Simulation summary

r2SCAN meta-GGA predicts that InAlP2:C (P-4m2, [C] = 6.8×10²⁰ cm⁻³, 6.25% of Al sites) (ordered alloy, periodic array of neutral dopants, at the undoped r2SCAN lattice, site symmetry m, no spin-orbit coupling) (remark: not checked against measurements; another form is close in energy, and other methods may prefer it; other states lie between the host-like edges) has a theoretical E_g between filled and empty bands (doped supercell, sampled k-points) of 0.854 eV.
r2SCAN meta-GGA predicts that c-SrTiO3:Ce (Pm-3m) with Ce_Ti on 6.25% of Ti sites, 1.0×10²¹ cm⁻³ (periodic array of neutral dopants, at the undoped r2SCAN lattice, no spin-orbit coupling) (remark: not checked against measurements; forms that distort the whole host were lower) has a theoretical E_g between filled and empty bands (doped supercell, sampled k-points) of 2.368 eV.
LAK on r2SCAN geometries predicts that 4H-SiC (P63mc) with Pb on 6.25% of the C sites (3.0×10²¹ cm⁻³) (periodic array of neutral dopants, site beside 4 Si (hexagonal), at the undoped r2SCAN lattice, site symmetry 3m, no spin-orbit coupling) (remark: not checked against measurements; the structure may be peculiar to so small a cell; another form is close in energy, and other methods may prefer it; a negative gap means that bands overlap; the doped cell is a semimetal) has a theoretical E_g between filled and empty bands (doped supercell, sampled k-points) of -0.715 eV.
LAK on r2SCAN+rVV10 geometries predicts that 2H-WSe2 (P63/mmc) doped on the W site to Re/(Re + W) = 12.5% (2.0×10²¹ cm⁻³) (bulk layered crystal, periodic array of neutral dopants, at the undoped r2SCAN+rVV10 lattice, site symmetry mm2, no spin-orbit coupling) (remark: not checked against measurements; another form is close in energy, and other methods may prefer it; a negative gap means that bands overlap; its carriers are neither clearly free nor bound) has a theoretical E_g between filled and empty bands (doped supercell, sampled k-points) of -0.102 eV.
LAK on r2SCAN geometries gives 4H-SiC (P63mc) with O on 6.25% of the C sites (3.0×10²¹ cm⁻³) (periodic array of neutral dopants, site beside 4 Si (hexagonal), at the undoped r2SCAN lattice, site symmetry m, no spin-orbit coupling) (remark: not checked against measurements; the structure may be peculiar to so small a cell; another form is close in energy, and other methods may prefer it) a theoretical E_g between filled and empty bands (doped supercell, sampled k-points) of 1.101 eV.
LAK on r2SCAN geometries gives Si3Ge:N (P-4m2, [N] = 1.9×10²⁰ cm⁻³, 1.56% of Ge sites) (ordered alloy, periodic array of neutral dopants, at the undoped r2SCAN lattice, site symmetry m, no spin-orbit coupling) (remark: not checked against measurements; another form is close in energy, and other methods may prefer it; other states lie between the host-like edges) a theoretical E_g between filled and empty bands (doped supercell, sampled k-points) of 0.824 eV.
HSE06 on r2SCAN geometries predicts that In2O3 (Ia-3) with As on 3.12% of the In sites (9.5×10²⁰ cm⁻³) (periodic array of neutral dopants, site beside 6 O, at the undoped r2SCAN lattice, site symmetry 1, no spin-orbit coupling) (remark: not checked against measurements; another form is close in energy, and other methods may prefer it) has a theoretical E_g between filled and empty bands (doped supercell, sampled k-points) of 1.396 eV.